DFT results

PET-OMat-S (machine-learned potential) run on Ru6Ge2Si (space group P-62m) finished: elastic stiffness c44 = 97.75 GPa, Hill-averaged Poisson ratio = 0.365, isotropic aggregate V_P = 5.614 km/s, isotropic aggregate V_S = 2.584 km/s, θ_D from elastic constants = 361.6 K